ωB97M-V/SMD//B3LYP-D4 with no outer waters gives aqueous [Zn(SO4)(H2O)5] (octahedral, singlet, ligand bound by 1 sulfuryl O; ligand, in any protonation state: sulfate) a Zn partial atomic charge (IAO) of 1.57 e, a sum of IAO partial charges over the atoms of the SO4 ligand of -1.72 e, an average H2O ligand charge (IAO) of 0.03 e and a max q_IAO(H) of 0.434 e. ωB97M-V/SMD//B3LYP-D4 with no outer waters gives [Zn(NH2OH)2(H2O)4]²⁺ in aqueous solution (octahedral, singlet, ligand bound by 1 O on N and 1 amine N, protonated at O on N and amine N; ligand, in any protonation state: hydroxylamine) (remark: a structure keeps a stray imaginary mode) a Zn partial atomic charge (IAO) of 1.55 e, an IAO ligand charge q(NH2OH), mean per ligand of 0.08 e, an average H2O ligand charge (IAO) of 0.07 e and a max q_IAO(H) of 0.436 e. ωB97M-V/SMD//B3LYP-D4 with no outer waters predicts that the uncharged aqueous species [Zn(C5H7O2)(OH)(H2O)3] (octahedral, singlet, ligand bound by 2 carbonyl O; ligand, in any protonation state: acetylacetonate) has a Zn partial atomic charge (IAO) of 1.54 e, an intrinsic atomic orbital charge on the acetylacetonate ligand of -0.82 e, an average H2O ligand charge (IAO) of 0.04 e, an OH ligand charge (IAO) of -0.85 e and a max q_IAO(H) of 0.424 e. ωB97M-V/SMD//B3LYP-D4 with no outer waters gives aqueous [Zn(HO2)2(H2O)3] (trigonal bipyramidal, singlet, ligand bound by 2 O, protonated at O ×2; ligand, in any protonation state: peroxide) a Zn partial atomic charge (IAO) of 1.55 e, an IAO ligand charge q(HO2), mean per ligand of -0.80 e, an average H2O ligand charge (IAO) of 0.02 e and a max q_IAO(H) of 0.436 e. ωB97M-V/SMD//B3LYP-D4 with no outer waters gives the uncharged aqueous species [Zn(SO3)(H2O)5] (octahedral, singlet, ligand bound by 1 O; ligand, in any protonation state: sulfite) a Zn partial atomic charge (IAO) of 1.54 e, a sum of IAO partial charges over the atoms of the SO3 ligand of -1.59 e, an average H2O ligand charge (IAO) of 0.01 e and a max q_IAO(H) of 0.432 e. ωB97M-V/SMD//B3LYP-D4 with no outer waters predicts that the uncharged aqueous species [Zn(S2O3)(H2O)5] (octahedral, singlet, ligand bound by 1 S; ligand, in any protonation state: thiosulfate) has a Zn partial atomic charge (IAO) of 1.51 e, a sum of IAO partial charges over the atoms of the S2O3 ligand of -1.65 e, an average H2O ligand charge (IAO) of 0.03 e and a max q_IAO(H) of 0.431 e. ωB97M-V/SMD//B3LYP-D4 with no outer waters gives aqueous [Zn(C2H4NO2)(H2O)4]⁺ (octahedral, singlet, ligand bound by 1 amine N and 1 carboxyl O; ligand, in any protonation state: glycinate) a Zn partial atomic charge (IAO) of 1.55 e, an intrinsic atomic orbital charge on the glycinate ligand of -0.80 e, an average H2O ligand charge (IAO) of 0.06 e and a max q_IAO(H) of 0.433 e. ωB97M-V/SMD//B3LYP-D4 with no outer waters gives aqueous [Zn(HCO3)(OH)(H2O)3] (trigonal bipyramidal, singlet, ligand bound by 1 O, protonated at O; ligand, in any protonation state: carbonate) a Zn partial atomic charge (IAO) of 1.55 e, an intrinsic atomic orbital charge on the carbonate ligand of -0.8 e, an average H2O ligand charge (IAO) of 0.03 e, an OH ligand charge (IAO) of -0.84 e and a max q_IAO(H) of 0.436 e. ωB97M-V/SMD//B3LYP-D4 with no outer waters predicts that the uncharged aqueous species [Zn(OH)2(H2O)3] (distorted trigonal bipyramidal, singlet) has a Zn partial atomic charge (IAO) of 1.54 e, an average H2O ligand charge (IAO) of 0.05 e, a mean IAO charge of the hydroxo ligands of -0.84 e and a max q_IAO(H) of 0.431 e. ωB97M-V/SMD//B3LYP-D4 with no outer waters gives the uncharged aqueous species [Zn(H2PO4)2(H2O)3] (trigonal bipyramidal, singlet, ligand bound by 2 phosphoryl O, protonated at phosphoryl O ×4; ligand, in any protonation state: phosphate) a Zn partial atomic charge (IAO) of 1.57 e, an IAO ligand charge q(H2PO4), mean per ligand of -0.86 e, an average H2O ligand charge (IAO) of 0.05 e and a max q_IAO(H) of 0.441 e. ωB97M-V/SMD//B3LYP-D4 with no outer waters predicts that [Zn(C3H4N2)(H2O)5]²⁺ in aqueous solution (octahedral, singlet, ligand bound by 1 ring N, protonated at ring N; ligand, in any protonation state: pyrazole) has a Zn partial atomic charge (IAO) of 1.56 e, an intrinsic atomic orbital charge on the pyrazole ligand of 0.09 e, an average H2O ligand charge (IAO) of 0.07 e and a max q_IAO(H) of 0.435 e. ωB97M-V/SMD//B3LYP-D4 with no outer waters gives [Zn(CH5N)(H2O)5]²⁺ in aqueous solution (octahedral, singlet, ligand bound by 1 amine N; ligand, in any protonation state: methylamine) a Zn partial atomic charge (IAO) of 1.56 e, an intrinsic atomic orbital charge on the methylamine ligand of 0.12 e, an average H2O ligand charge (IAO) of 0.06 e and a max q_IAO(H) of 0.433 e. ωB97M-V/SMD//B3LYP-D4 with no outer waters predicts that aqueous [Zn(P2O7)(H2O)4]²⁻ (octahedral, singlet, ligand bound by 2 phosphoryl O; ligand, in any protonation state: pyrophosphate) has a Zn partial atomic charge (IAO) of 1.56 e, a sum of IAO partial charges over the atoms of the P2O7 ligand of -3.57 e, an average H2O ligand charge (IAO) of 0.00 e and a max q_IAO(H) of 0.430 e. ωB97M-V/SMD//B3LYP-D4 with no outer waters predicts that aqueous [Zn(CH3O3S)(H2O)5]⁺ (octahedral, singlet, ligand bound by 1 sulfuryl O; ligand, in any protonation state: methanesulfonate) has a Zn partial atomic charge (IAO) of 1.57 e, an intrinsic atomic orbital charge on the methanesulfonate ligand of -0.81 e, an average H2O ligand charge (IAO) of 0.05 e and a max q_IAO(H) of 0.436 e. ωB97M-V/SMD//B3LYP-D4 with no outer waters gives [ZnCl4]²⁻(aq) (T-4 geometry, singlet spin state) a Zn partial atomic charge (IAO) of 1.40 e and an average intrinsic atomic orbital (IAO) charge per Cl ligand of -0.85 e. ωB97M-V/SMD//B3LYP-D4 with no outer waters gives the aqueous species Zn(C2H3O3)(H2O)4⁺ (octahedral, singlet, ligand bound by 1 alcohol OH and 1 carboxyl O, protonated at coordinated alcohol O; ligand, in any protonation state: glycolate) a Zn partial atomic charge (IAO) of 1.57 e, an intrinsic atomic orbital charge on the glycolate ligand of -0.84 e, an average H2O ligand charge (IAO) of 0.07 e and a max q_IAO(H) of 0.437 e.